First-principles data

compound; system; theory; remark; result
isolated neutral Se–Os diatomic system; lowest electronic state found, relative to the separated-atom limit; scalar-relativistic Hartree-Fock; not checked against measurements; "interatomic potential at 0.8 Å 531.0 eV; interatomic potential at 0.9 Å 328.5 eV; interatomic potential at 1 Å 207.2 eV"
isolated neutral Sb–Te diatomic system; lowest electronic state found, relative to the separated-atom limit; scalar-relativistic r2SCAN; not checked against measurements; "interatomic potential at 1.4 Å 58.48 eV; interatomic potential at 1.5 Å 39.23 eV; interatomic potential at 1.6 Å 25.91 eV; interatomic potential at 1.8 Å 9.984 eV; interatomic potential at 2 Å 2.228 eV; interatomic potential at 2.2 Å -1.266 eV"
isolated neutral Mo–Pb diatomic system; lowest electronic state found, relative to the separated-atom limit; scalar-relativistic LDA; not checked against measurements; "interatomic potential at 0.9 Å 456.8 eV; interatomic potential at 1 Å 288.0 eV"
an isolated pair of neutral O and Se atoms; lowest electronic state found, relative to the separate atoms; scalar-relativistic PBE0; not checked against measurements; "interatomic potential at 0.45 Å 763.1 eV; interatomic potential at 0.5 Å 560.1 eV; interatomic potential at 0.6 Å 321.1 eV; interatomic potential at 0.7 Å 193.6 eV; interatomic potential at 0.8 Å 114.2 eV; interatomic potential at 0.9 Å 64.37 eV"